compound  symmetry  method  remark  excess enthalpy over a mechanical mixture of Pnma BiOBr and Pnma BiOI [meV atom⁻¹]
Bi4O4I3Br  Pm  DFT-LDA  doubtful: it includes the strain energy of another functional's geometry  6.281